Relaxed structures from a DFT study of Ti at the Σ9 (221)[1-10] symmetric tilt grain boundary in fcc Ir

They can include metastable forms and reference structures, such as a clean host or a free molecule. Learned potentials proposed many of the starting structures, and made any amorphous part.

A bicrystal and its third vector (Ir151Ti), relaxed in r2SCAN:
152
Lattice="5.4376 8.1564 0.0039 -5.4376 8.1564 0.0039 0 0.0118 24.9567" pbc="T T T"
Ir -3.398 6.167 0.543
Ir -0.681 6.167 0.543
Ir 2.04 6.168 0.546
Ir -0.681 14.324 0.546
Ir -4.76 8.351 1.169
Ir -2.039 8.351 1.175
Ir 0.682 8.351 1.165
Ir 3.398 8.351 1.165
Ir -0.68 2.529 1.716
Ir -3.398 10.687 1.722
Ir -0.681 10.687 1.718
Ir 2.039 10.685 1.72
Ir -2.039 4.749 2.4
Ir 0.68 4.749 2.397
Ir -2.039 12.907 2.406
Ir 0.679 12.905 2.397
Ir -3.406 7.012 3.055
Ir -0.673 7.012 3.055
Ir 2.04 7.018 3.054
Ir -0.68 15.174 3.054
Ir 0.681 1.139 3.676
Ir -2.039 9.293 3.663
Ir 0.679 9.296 3.676
Ir 3.398 9.293 3.675
Ir -0.678 3.394 4.307
Ir 2.041 3.395 4.31
Ir -0.681 11.551 4.31
Ir 2.037 11.551 4.311
Ir -2.039 5.663 4.974
Ir 0.671 5.667 4.955
Ir 3.398 5.654 4.973
Ir 0.689 13.824 4.955
Ir -3.395 7.95 5.602
Ir -0.683 7.95 5.602
Ir 2.035 7.947 5.606
Ir 4.762 7.947 5.603
Ir 0.691 2.039 6.246
Ir -2.039 10.205 6.247
Ir 0.669 10.195 6.246
Ir 3.398 10.191 6.244
Ir -0.676 4.276 6.874
Ir 2.045 4.278 6.888
Ir -0.685 12.435 6.888
Ir 2.036 12.433 6.878
Ir 0.691 6.544 7.494
Ir -2.039 6.57 7.501
Ir 3.398 6.563 7.499
Ir 0.669 14.7 7.494
Ir 2.031 8.836 8.171
Ir 4.766 8.836 8.171
Ir -3.383 8.857 8.174
Ir -0.695 8.857 8.17
Ir 0.693 2.935 8.802
Ir 0.667 11.091 8.802
Ir 3.398 11.093 8.807
Ti -2.039 11.075 8.889
Ir -3.405 5.217 9.412
Ir -0.673 5.217 9.412
Ir 2.046 5.207 9.413
Ir -0.686 13.364 9.413
Ir -4.752 7.492 10.066
Ir -2.039 7.484 10.063
Ir 0.673 7.492 10.07
Ir 3.398 7.482 10.058
Ir -0.683 1.54 10.764
Ir -3.393 9.679 10.766
Ir -0.685 9.679 10.763
Ir 2.043 9.697 10.768
Ir -2.039 3.886 11.293
Ir 0.691 3.889 11.304
Ir -2.039 12.039 11.321
Ir 0.668 12.045 11.304
Ir -3.402 6.069 11.923
Ir -0.677 6.069 11.923
Ir 2.041 6.078 11.929
Ir -0.682 14.234 11.929
Ir 0.679 2.018 13.03
Ir -2.039 10.154 13.023
Ir 0.68 10.174 13.03
Ir 3.399 10.17 13.028
Ir -3.4 7.978 13.637
Ir -0.678 7.978 13.637
Ir 2.039 7.986 13.638
Ir 4.758 7.986 13.634
Ir 0.681 5.648 14.197
Ir -2.039 5.65 14.192
Ir 3.399 5.657 14.199
Ir 0.679 13.804 14.197
Ir -0.678 3.43 14.88
Ir 2.042 3.428 14.881
Ir -0.682 11.585 14.881
Ir 2.038 11.587 14.884
Ir 0.68 1.162 15.533
Ir -2.039 9.316 15.531
Ir 0.679 9.318 15.533
Ir 3.399 9.319 15.534
Ir -3.398 7.041 16.148
Ir -0.68 7.041 16.148
Ir 2.038 7.044 16.151
Ir -0.678 15.201 16.151
Ir -2.039 4.785 16.78
Ir 0.681 4.787 16.786
Ir -2.039 12.945 16.785
Ir 0.679 12.943 16.787
Ir -0.68 2.517 17.447
Ir -3.398 10.674 17.455
Ir -0.68 10.674 17.451
Ir 2.039 10.674 17.451
Ir -4.757 8.386 18.085
Ir -2.039 8.385 18.081
Ir 0.679 8.386 18.081
Ir 3.399 8.386 18.082
Ir -3.399 6.141 18.712
Ir -0.679 6.141 18.712
Ir 2.039 6.142 18.717
Ir -0.679 14.299 18.717
Ir -2.039 3.898 19.348
Ir 0.68 3.898 19.352
Ir -2.039 12.054 19.352
Ir 0.68 12.054 19.352
Ir -0.68 1.609 19.977
Ir -3.398 9.766 19.985
Ir -0.68 9.766 19.981
Ir 2.039 9.765 19.981
Ir -4.758 7.497 20.645
Ir -2.039 7.498 20.643
Ir 0.68 7.497 20.649
Ir 3.399 7.497 20.644
Ir -3.399 5.242 21.279
Ir -0.679 5.242 21.279
Ir 2.039 5.241 21.282
Ir -0.68 13.398 21.282
Ir 0.679 2.963 21.898
Ir -2.039 11.12 21.898
Ir 0.68 11.12 21.898
Ir 3.399 11.121 21.898
Ir -3.397 8.856 22.555
Ir -0.681 8.856 22.551
Ir 2.04 8.856 22.551
Ir 4.757 8.856 22.551
Ir -2.039 6.635 23.234
Ir 0.68 6.635 23.237
Ir 3.399 6.635 23.233
Ir 0.68 14.792 23.237
Ir -0.679 4.299 23.784
Ir 2.038 4.298 23.788
Ir -0.679 12.454 23.788
Ir 2.039 12.455 23.788
Ir 0.679 2.115 24.408
Ir -2.039 10.272 24.408
Ir 0.68 10.271 24.408
Ir 3.399 10.274 24.409

A bicrystal and its third vector (Ir75Ti), relaxed in r2SCAN:
76
Lattice="5.4376 0 0 2.7188 8.1564 0.0061 -0.0002 0.0188 24.9579" pbc="T T T"
Ir 4.757 6.172 0.546
Ir 7.48 6.172 0.546
Ir 0.681 0.205 1.185
Ir 3.4 0.195 1.166
Ir 2.041 2.531 1.725
Ir 4.758 2.531 1.725
Ir 3.4 4.755 2.396
Ir 6.118 4.753 2.406
Ir 4.757 7.016 3.058
Ir 7.48 7.016 3.058
Ir 0.681 1.136 3.672
Ir 3.399 1.145 3.686
Ir 2.043 3.396 4.314
Ir 4.756 3.396 4.314
Ir 3.399 5.681 4.95
Ir 6.118 5.647 4.975
Ir 4.762 7.944 5.61
Ir 7.475 7.944 5.61
Ir 0.681 2.035 6.25
Ir 3.4 2.046 6.258
Ir 2.037 4.273 6.894
Ir 4.763 4.273 6.894
Ir 6.118 6.513 7.493
Ir 3.399 6.563 7.503
Ir 2.033 0.689 8.174
Ir 4.765 0.689 8.174
Ir 3.4 2.929 8.816
Ti 6.119 2.916 8.882
Ir 2.043 5.208 9.414
Ir 4.755 5.208 9.414
Ir 3.4 7.51 10.086
Ir 6.118 7.47 10.051
Ir 2.036 1.522 10.767
Ir 4.764 1.522 10.767
Ir 3.4 3.892 11.306
Ir 6.119 3.887 11.312
Ir 2.042 6.077 11.93
Ir 4.757 6.078 11.93
Ir 0.68 2.008 13.024
Ir 3.399 2.029 13.031
Ir 4.761 7.989 13.642
Ir 7.475 7.989 13.642
Ir 3.399 5.66 14.201
Ir 6.118 5.666 14.208
Ir 2.039 3.439 14.886
Ir 4.76 3.439 14.885
Ir 0.68 1.17 15.532
Ir 3.4 1.173 15.534
Ir 4.758 7.053 16.158
Ir 7.478 7.053 16.159
Ir 3.399 4.799 16.787
Ir 6.118 4.797 16.786
Ir 2.04 2.53 17.453
Ir 4.758 2.53 17.453
Ir 0.68 0.244 18.084
Ir 3.399 0.243 18.084
Ir 4.758 6.156 18.719
Ir 7.478 6.156 18.719
Ir 3.399 3.912 19.355
Ir 6.118 3.912 19.355
Ir 2.04 1.625 19.982
Ir 4.758 1.625 19.982
Ir 3.399 7.516 20.654
Ir 6.118 7.515 20.652
Ir 2.039 5.261 21.283
Ir 4.759 5.261 21.283
Ir 3.399 2.983 21.902
Ir 6.118 2.982 21.901
Ir 2.04 0.721 22.554
Ir 4.758 0.721 22.554
Ir 3.399 6.651 23.234
Ir 6.118 6.654 23.24
Ir 2.039 4.318 23.79
Ir 4.759 4.318 23.79
Ir 3.399 2.138 24.414
Ir 6.118 2.134 24.414

A bicrystal and its third vector (Ir37Ti), relaxed in r2SCAN:
38
Lattice="2.7188 0 0 0 8.1564 0.0106 -0.0003 0.0324 24.9607" pbc="T T T"
Ir 2.039 6.175 0.544
Ir 0.679 0.201 1.185
Ir 2.039 2.527 1.725
Ir 0.679 4.749 2.39
Ir 2.039 7.008 3.058
Ir 0.679 1.138 3.678
Ir 2.039 3.398 4.315
Ir 0.68 5.664 4.949
Ir 2.039 7.935 5.618
Ir 0.679 2.04 6.252
Ir 2.039 4.259 6.913
Ir 0.679 6.508 7.492
Ir 2.039 0.72 8.178
Ti 0.68 2.912 8.88
Ir 2.038 5.188 9.403
Ir 0.679 7.508 10.062
Ir 2.039 1.519 10.768
Ir 0.68 3.905 11.322
Ir 2.039 6.099 11.925
Ir 0.678 2.044 13.032
Ir 2.038 8.015 13.643
Ir 0.679 5.693 14.204
Ir 2.038 3.469 14.885
Ir 0.679 1.197 15.532
Ir 2.038 7.081 16.164
Ir 0.679 4.826 16.786
Ir 2.038 2.557 17.453
Ir 0.679 0.271 18.087
Ir 2.038 6.183 18.72
Ir 0.679 3.939 19.355
Ir 2.038 1.653 19.984
Ir 0.679 7.543 20.655
Ir 2.038 5.288 21.283
Ir 0.679 3.011 21.903
Ir 2.038 0.75 22.557
Ir 0.679 6.68 23.238
Ir 2.038 4.348 23.791
Ir 0.679 2.166 24.415
